First-principles data

La2ZrFe9 (space group R-3m)
functional: r2SCAN
worst-axis ρ0λ: 22.7 ×10⁻¹⁶ Ω m²
spin polarisation of the current: 13 %

orthorhombic intermetallic ZrPtAl2 (space group No. 63)
functional: r2SCAN
worst-axis ρ0λ: 19.9 ×10⁻¹⁶ Ω m²

Ti2TaW2Mo4 (space group C2/m)
functional: r2SCAN
worst-axis ρ0λ: 12.4 ×10⁻¹⁶ Ω m²

orthorhombic intermetallic La5Ga2Sn2 (space group No. 64)
functional: r2SCAN
worst-axis ρ0λ: 87.5 ×10⁻¹⁶ Ω m²

orthorhombic intermetallic Sr2Au2Zn (space group No. 71)
functional: r2SCAN
worst-axis ρ0λ: 25.4 ×10⁻¹⁶ Ω m²

Sr2Ga5Ge (space group Cmcm)
functional: r2SCAN
worst-axis ρ0λ: 40.5 ×10⁻¹⁶ Ω m²

monoclinic Y6SbP3S2 (space group No. 12)
functional: r2SCAN
worst-axis ρ0λ: 25.5 ×10⁻¹⁶ Ω m²

FeCoGaAl (space group I-4m2)
functional: r2SCAN
worst-axis ρ0λ: 22.0 ×10⁻¹⁶ Ω m²

tetragonal intermetallic ZrRh2Ir (space group No. 123)
functional: r2SCAN
worst-axis ρ0λ: 8.03 ×10⁻¹⁶ Ω m²

tetragonal HfRh2IrB (hafnium rhodium iridium boride) (space group No. 123)
functional: r2SCAN
worst-axis ρ0λ: 314 ×10⁻¹⁶ Ω m²

orthorhombic Hf3AuC (hafnium gold carbide) (space group No. 63)
functional: r2SCAN
worst-axis ρ0λ: 46.1 ×10⁻¹⁶ Ω m²

BaLa4 (space group I4/mmm)
functional: r2SCAN
worst-axis ρ0λ: 110 ×10⁻¹⁶ Ω m²

orthorhombic Mn2B (space group No. 70)
functional: r2SCAN
worst-axis ρ0λ: 129 ×10⁻¹⁶ Ω m²

tetragonal intermetallic FePd8 (space group No. 139)
functional: r2SCAN
worst-axis ρ0λ: 9.64 ×10⁻¹⁶ Ω m²
spin polarisation of the current: 32 %

orthorhombic intermetallic BaMg2Cu (space group No. 63)
functional: r2SCAN
worst-axis ρ0λ: 34.3 ×10⁻¹⁶ Ω m²

BaIrZn2Ge (space group P4/mmm)
functional: r2SCAN
worst-axis ρ0λ: 23.0 ×10⁻¹⁶ Ω m²

trigonal ordered TiSb0.25As0.5P0.25 (space group No. 164)
functional: r2SCAN
worst-axis ρ0λ: 71.2 ×10⁻¹⁶ Ω m²

hexagonal ordered Mo2In0.5Al0.5C (space group No. 187)
functional: r2SCAN
worst-axis ρ0λ: 77.4 ×10⁻¹⁶ Ω m²

tetragonal intermetallic Ag3Au4Al (space group No. 123)
functional: r2SCAN
worst-axis ρ0λ: 13.6 ×10⁻¹⁶ Ω m²

trigonal LaCeCu2Ge2 (lanthanum cerium copper germanide) (space group No. 164)
functional: r2SCAN
worst-axis ρ0λ: 198 ×10⁻¹⁶ Ω m²
spin polarisation of the current: 1 %

triclinic intermetallic Fe4Ni5Pt3 (space group No. 2)
functional: r2SCAN
worst-axis ρ0λ: 14.0 ×10⁻¹⁶ Ω m²
spin polarisation of the current: 72 %

monoclinic intermetallic Y3CoBi (space group No. 11)
functional: r2SCAN+rVV10
worst-axis ρ0λ: 64.0 ×10⁻¹⁶ Ω m²
spin polarisation of the current: 58 %

monoclinic intermetallic Co4CuAl12 (space group No. 12)
functional: r2SCAN
worst-axis ρ0λ: 63.7 ×10⁻¹⁶ Ω m²

NbCrFe (space group Imma)
functional: r2SCAN
worst-axis ρ0λ: 23.1 ×10⁻¹⁶ Ω m²

tetragonal intermetallic HfRhIrAl (space group No. 119)
functional: r2SCAN
worst-axis ρ0λ: 229 ×10⁻¹⁶ Ω m²

rhombohedral intermetallic Ba3Ag2Al7 (space group No. 166)
functional: r2SCAN
worst-axis ρ0λ: 19.9 ×10⁻¹⁶ Ω m²

monoclinic intermetallic Sr3Ga4Al7 (space group No. 12)
functional: r2SCAN
worst-axis ρ0λ: 31.2 ×10⁻¹⁶ Ω m²

rhombohedral CuTi4S8 (copper titanium sulfide) (space group No. 166)
functional: r2SCAN
worst-axis ρ0λ: 160 ×10⁻¹⁶ Ω m²

rhombohedral Ba2Pd6AlB (barium palladium aluminum boride) (space group No. 166)
functional: r2SCAN
worst-axis ρ0λ: 30.6 ×10⁻¹⁶ Ω m²

tetragonal intermetallic Rh3Ir4 (space group No. 139)
functional: r2SCAN
worst-axis ρ0λ: 6.67 ×10⁻¹⁶ Ω m²

tetragonal intermetallic MoNiAu2 (space group No. 99)
functional: r2SCAN
worst-axis ρ0λ: 13.6 ×10⁻¹⁶ Ω m²

monoclinic intermetallic MgAgAl3 (space group No. 11)
functional: r2SCAN
worst-axis ρ0λ: 15.3 ×10⁻¹⁶ Ω m²